Simulation summary

compound, symmetry, functional, result
Mo2WRbS3, Pm, "PBEsol, harmonic", lowest zone-centre optic phonon wavenumber calculated with PBEsol (negative when imaginary) 41 cm⁻¹; GGA-PBEsol frequency of the top Gamma-point phonon excluding the LO shift 362 cm⁻¹; PBEsol-calculated frequency of the lowest-lying cell-doubling phonon (negative for an unstable mode) 19 cm⁻¹; most negative imaginary-mode wavenumber calculated with the PBEsol functional (0 if none) 0 cm⁻¹; highest phonon frequency calculated with PBEsol 369 cm⁻¹; average phonon frequency (PBEsol) 206 cm⁻¹
HgSO4, Pmn2_1, HSE06, calculated smallest direct gap 3.72 eV